Simulation summary

PdAgZnAl (P-43m) was studied in r2SCAN, where its density of electronic states g(E) within roughly 0.4 eV on either side of the Fermi level equals 0.270 states/eV per atom and its total energy with respect to the F-43m-ordered phase equals -9.077 meV/atom. Within PBEsol, V3GeSi5 (I4mm) is found to have a formation energy from the elements of -0.46 eV atom⁻¹.